Ta<sub>2</sub>Si [I4/mcm, no. 140], suspended 0.48 nm diameter [110]-oriented nanowire, wire stoichiometry Ta<sub>6</sub>Si<sub>4</sub>, 10 atoms in the 1D unit cell, temperature 300 K, axial current flow by r2SCAN (remark: not checked against measurements; magnetic here, unlike the bulk, perhaps spuriously; another spin state competes) -> ballistic conductance for a Fermi level shift of -0.2 eV 2.02 G₀, ballistic conductance for a Fermi level shift of -0.1 eV 1.74 G₀, ballistic conductance for a Fermi level shift of +0.1 eV 1.74 G₀, ballistic conductance for a Fermi level shift of +0.2 eV 1.95 G₀
TaSi<sub>2</sub> [P6<sub>2</sub>22, no. 180], suspended 0.87 nm diameter [0001]-oriented nanowire, wire stoichiometry Ta<sub>9</sub>Si<sub>18</sub>, 27 atoms in the 1D unit cell, temperature 300 K, axial current flow by PBEsol on rescaled r²SCAN geometries (remark: not checked against measurements; partly reconstructed from the ideal cut) -> ballistic conductance for a Fermi level shift of -0.2 eV 1.58 G₀, ballistic conductance for a Fermi level shift of -0.1 eV 1.71 G₀, ballistic conductance for a Fermi level shift of +0.1 eV 1.54 G₀, ballistic conductance for a Fermi level shift of +0.2 eV 1.54 G₀
PdSi [Pnma, no. 62], suspended 0.43 nm diameter [001]-oriented nanowire, wire stoichiometry Pd<sub>3</sub>Si<sub>3</sub>, 6 atoms in the 1D unit cell, temperature 300 K, axial current flow by PBEsol on rescaled r²SCAN geometries (remark: not checked against measurements; partly reconstructed from the ideal cut) -> ballistic conductance for a Fermi level shift of -0.2 eV 0.0251 G₀, ballistic conductance for a Fermi level shift of -0.1 eV 0.0005 G₀, ballistic conductance for a Fermi level shift of +0.1 eV 0.0008 G₀, ballistic conductance for a Fermi level shift of +0.2 eV 0.0379 G₀
HfN [Fm-3m], free-standing 0.62 nm diameter [100] nanowire, 12 atoms per repeat, as Hf6N6, 300 K, current along the wire by r2SCAN (remark: not checked against measurements) -> ballistic conductance for a Fermi level shift of -0.2 eV 4.00 G₀, ballistic conductance for a Fermi level shift of -0.1 eV 4.46 G₀, ballistic conductance for a Fermi level shift of +0.1 eV 5.03 G₀, ballistic conductance for a Fermi level shift of +0.2 eV 5.54 G₀
Ti [P6<sub>3</sub>/mmc, no. 194], suspended 0.44 nm diameter [0001]-oriented nanowire, 4-atom repeat unit, axial transport at 300 K by PBEsol on rescaled r²SCAN geometries (remark: not checked against measurements; a lower magnetic state may have been missed) -> ballistic conductance for a Fermi level shift of -0.2 eV 2.79 G₀, ballistic conductance for a Fermi level shift of -0.1 eV 1.58 G₀, ballistic conductance for a Fermi level shift of +0.1 eV 1.61 G₀, ballistic conductance for a Fermi level shift of +0.2 eV 1.65 G₀
NiSi [Pnma, no. 62], suspended 1.51 nm diameter [001]-oriented nanowire, wire stoichiometry Ni<sub>42</sub>Si<sub>42</sub>, 84 atoms in the 1D unit cell, temperature 300 K, axial current flow by RPBE on rescaled r²SCAN geometries (remark: not checked against measurements; partly reconstructed from the ideal cut) -> ballistic Landauer conductance 5.23 G₀, ballistic conductance normalised to cross-sectional area 0.219 ×10¹⁵ S/m², ballistic G/A as a fraction of the bulk value 0.447, fraction of bulk conductivity at the same constant scattering time 0.114
Nb<sub>3</sub>Al [Pm-3n, no. 223], suspended 0.86 nm diameter [110]-oriented nanowire, wire stoichiometry Al<sub>6</sub>Nb<sub>18</sub>, 24 atoms in the 1D unit cell, temperature 300 K, axial current flow by PBEsol on rescaled r²SCAN geometries (remark: not checked against measurements; functionals differ widely on its moments) -> ballistic conductance for a Fermi level shift of -0.2 eV 1.44 G₀, ballistic conductance for a Fermi level shift of -0.1 eV 1.28 G₀, ballistic conductance for a Fermi level shift of +0.1 eV 1.11 G₀, ballistic conductance for a Fermi level shift of +0.2 eV 0.715 G₀
Pt<sub>2</sub>Al<sub>3</sub> [P-3m1, no. 164], suspended 0.58 nm diameter [2-1-10]-oriented nanowire, wire stoichiometry Al<sub>4</sub>Pt<sub>3</sub>, 7 atoms in the 1D unit cell, temperature 300 K, axial current flow by r2SCAN (remark: not checked against measurements; magnetic here, unlike the bulk, perhaps spuriously; functionals differ widely on its moments; another spin state competes) -> ballistic conductance for a Fermi level shift of -0.2 eV 3.30 G₀, ballistic conductance for a Fermi level shift of -0.1 eV 3.76 G₀, ballistic conductance for a Fermi level shift of +0.1 eV 4.42 G₀, ballistic conductance for a Fermi level shift of +0.2 eV 5.32 G₀
Ta<sub>2</sub>N [P-3m1, no. 164], suspended 0.44 nm diameter [10-10]-oriented nanowire, wire stoichiometry Ta<sub>4</sub>N<sub>2</sub>, 6 atoms in the 1D unit cell, temperature 300 K, axial current flow by r2SCAN (remark: not checked against measurements; magnetic here, unlike the bulk, perhaps spuriously; functionals differ widely on its moments) -> ballistic conductance for a Fermi level shift of -0.2 eV 1.52 G₀, ballistic conductance for a Fermi level shift of -0.1 eV 0.853 G₀, ballistic conductance for a Fermi level shift of +0.1 eV 0.481 G₀, ballistic conductance for a Fermi level shift of +0.2 eV 1.89 G₀
CoAl [Pm-3m, no. 221], suspended 1.91 nm diameter [110]-oriented nanowire, wire stoichiometry Al<sub>51</sub>Co<sub>51</sub>, 102 atoms in the 1D unit cell, temperature 300 K, axial current flow by RPBE on rescaled PBEsol geometries (remark: not checked against measurements; the k-mesh may miscount a channel) -> ballistic Landauer conductance 12.0 G₀, ballistic conductance normalised to cross-sectional area 0.311 ×10¹⁵ S/m², ballistic G/A as a fraction of the bulk value 0.744, fraction of bulk conductivity at the same constant scattering time 0.320, ratio of majority-spin to total ballistic conductance 49 %
TaC [Fm-3m, no. 225], suspended 1.04 nm diameter [110]-oriented nanowire, wire stoichiometry Ta<sub>12</sub>C<sub>12</sub>, 24 atoms in the 1D unit cell, temperature 300 K, axial current flow by PBEsol on rescaled r²SCAN geometries (remark: not checked against measurements) -> ballistic Landauer conductance 6.76 G₀, ballistic conductance normalised to cross-sectional area 0.626 ×10¹⁵ S/m², ballistic G/A as a fraction of the bulk value 0.578, fraction of bulk conductivity at the same constant scattering time 0.217
W<sub>2</sub>N [I4<sub>1</sub>/amd, no. 141], suspended 0.48 nm diameter [110]-oriented nanowire, wire stoichiometry W<sub>6</sub>N<sub>3</sub>, 9 atoms in the 1D unit cell, temperature 300 K, axial current flow by r2SCAN (remark: not checked against measurements; partly reconstructed from the ideal cut; magnetic here, unlike the bulk, perhaps spuriously; functionals differ widely on its moments; another spin state competes) -> ballistic conductance for a Fermi level shift of -0.2 eV 0.985 G₀, ballistic conductance for a Fermi level shift of -0.1 eV 0.997 G₀, ballistic conductance for a Fermi level shift of +0.1 eV 0.843 G₀, ballistic conductance for a Fermi level shift of +0.2 eV 0.752 G₀
HfSi<sub>2</sub> [Cmcm, no. 63], suspended 0.58 nm diameter [001]-oriented nanowire, wire stoichiometry Hf<sub>2</sub>Si<sub>4</sub>, 6 atoms in the 1D unit cell, temperature 300 K, axial current flow by RPBE on rescaled r²SCAN geometries (remark: not checked against measurements; a lower magnetic state may have been missed) -> ballistic Landauer conductance 5.00 G₀, ballistic conductance normalised to cross-sectional area 1.42 ×10¹⁵ S/m², ballistic G/A as a fraction of the bulk value 3.31, fraction of bulk conductivity at the same constant scattering time 2.57
Ni<sub>2</sub>Si [Pnma, no. 62], suspended 0.47 nm diameter [100]-oriented nanowire, wire stoichiometry Ni<sub>5</sub>Si<sub>3</sub>, 8 atoms in the 1D unit cell, temperature 300 K, axial current flow by PBEsol on rescaled r²SCAN geometries (remark: not checked against measurements; functionals differ widely on its moments) -> ballistic conductance for a Fermi level shift of -0.2 eV 2.27 G₀, ballistic conductance for a Fermi level shift of -0.1 eV 1.86 G₀, ballistic conductance for a Fermi level shift of +0.1 eV 1.54 G₀, ballistic conductance for a Fermi level shift of +0.2 eV 2.21 G₀
ScAl [Pm-3m, no. 221], suspended 1.01 nm diameter [110]-oriented nanowire, wire stoichiometry Al<sub>10</sub>Sc<sub>10</sub>, 20 atoms in the 1D unit cell, temperature 300 K, axial current flow by PBEsol on rescaled r²SCAN geometries (remark: not checked against measurements) -> ballistic Landauer conductance 3.81 G₀, ballistic conductance normalised to cross-sectional area 0.373 ×10¹⁵ S/m², ballistic G/A as a fraction of the bulk value 0.978, fraction of bulk conductivity at the same constant scattering time 0.345, ratio of majority-spin to total ballistic conductance 64 %
Co [Fm-3m, no. 225], suspended 0.83 nm diameter [111]-oriented nanowire, 31-atom repeat unit, axial transport at 300 K by PBEsol (remark: not checked against measurements; a lower magnetic state may have been missed) -> ballistic conductance for a Fermi level shift of -0.2 eV 5.33 G₀, ballistic conductance for a Fermi level shift of -0.1 eV 4.55 G₀, ballistic conductance for a Fermi level shift of +0.1 eV 4.49 G₀, ballistic conductance for a Fermi level shift of +0.2 eV 4.34 G₀
RhSi [P2<sub>1</sub>3, no. 198], suspended 1.3 nm diameter [111]-oriented nanowire, wire stoichiometry Rh<sub>42</sub>Si<sub>42</sub>, 84 atoms in the 1D unit cell, temperature 300 K, axial current flow by PBEsol on rescaled r²SCAN geometries (remark: not checked against measurements; partly reconstructed from the ideal cut) -> ballistic conductance for a Fermi level shift of -0.2 eV 1.37 G₀, ballistic conductance for a Fermi level shift of -0.1 eV 1.75 G₀, ballistic conductance for a Fermi level shift of +0.1 eV 1.71 G₀, ballistic conductance for a Fermi level shift of +0.2 eV 1.75 G₀
Pt2Si [I4/mmm], free-standing 0.45 nm diameter [001] nanowire, 6 atoms per repeat, as Pt4Si2, 300 K, current along the wire by r2SCAN (remark: not checked against measurements; partly reconstructed from the ideal cut) -> ballistic conductance for a Fermi level shift of -0.2 eV 0.998 G₀, ballistic conductance for a Fermi level shift of -0.1 eV 0.926 G₀, ballistic conductance for a Fermi level shift of +0.1 eV 3.03 G₀, ballistic conductance for a Fermi level shift of +0.2 eV 3.98 G₀
Al3Sc [Pm-3m], free-standing 0.93 nm diameter [111] nanowire, 28 atoms per repeat, as Al21Sc7, 300 K, current along the wire by PBEsol on rescaled r²SCAN geometries (remark: not checked against measurements; run without spin, though it may be magnetic) -> ballistic conductance for a Fermi level shift of -0.1 eV 1.52 G₀
ZrSi<sub>2</sub> [Cmcm, no. 63], suspended 0.84 nm diameter [001]-oriented nanowire, wire stoichiometry Zr<sub>4</sub>Si<sub>8</sub>, 12 atoms in the 1D unit cell, temperature 300 K, axial current flow by PBEsol on rescaled r²SCAN geometries (remark: not checked against measurements) -> ballistic conductance for a Fermi level shift of -0.2 eV 2.48 G₀, ballistic conductance for a Fermi level shift of -0.1 eV 2.64 G₀, ballistic conductance for a Fermi level shift of +0.1 eV 3.04 G₀, ballistic conductance for a Fermi level shift of +0.2 eV 2.87 G₀